With r2SCAN+rVV10, we obtain for a Ti(CO3)2(0001) slab (R-3) a surface energy of 0.13 J/m2.